Computed values

## GeB₅O₇F₃ (space group Cc, No. 9)
GGA-PBEsol results
density ρ: 2.89 g/cm3

## potassium silver oxide K₃AgO (space group Pm3̄m, No. 221)
r2SCAN+rVV10 results
density ρ: 2.77 g/cm3
energy relative to competing phases: 94 meV atom⁻¹
cohesion energy: 2.39 eV atom⁻¹